Ga4As3Sb (R3m), -0.8% biaxial strain in the (0001) plane by GFN1-xTB (tight binding) => energy relative to the unstrained structure 1.179 meV/atom, ⟨σ∥⟩ (tension positive) -0.933 GPa
BiGaO₃ (C2/m), uniaxial strain ε = +0.8% along [001] by PBE => energy relative to the unstrained structure 0.367 meV/atom, uniaxial tensile stress (negative in compression) 1.235 GPa
RuCo₂NiSi₈ (Cm), uniaxial strain ε = +2% along [001] by GFN1-xTB (tight binding) => energy relative to the unstrained structure 1.418 meV/atom, uniaxial tensile stress (negative in compression) 1.408 GPa
TiCuSn (P6₃mc), +1.5% shear, axes [11̄00] and [112̄0] by MACE-MPA-0 (machine-learned potential) => energy relative to the unstrained structure 0.729 meV/atom, shear stress σs 0.909 GPa
NbMoPt₂ (Pm), (001) in-plane biaxial strain of +1% by MACE-MPA-0 (machine-learned potential) => energy relative to the unstrained structure 3.087 meV/atom, ⟨σ∥⟩ (tension positive) 3.051 GPa
ordered Mg₀.₅Hg₁.₅GeSe₄ (C2), (001) in-plane biaxial strain of -0.8% by PBE => energy relative to the unstrained structure 0.790 meV/atom, ⟨σ∥⟩ (tension positive) -0.515 GPa
Sr₃HfTi₂O₉ (P4/mmm), +6.75% shear, axes [100] and [001] by PBE (remark: doubtful: the cell may not be fully relaxed) => energy relative to the unstrained structure 17.64 meV/atom
Fe₅Ni₂ (C2/m), (001) in-plane biaxial strain of +2.4% by EAM (force field) => energy relative to the unstrained structure 11.89 meV/atom, ⟨σ∥⟩ (tension positive) 6.662 GPa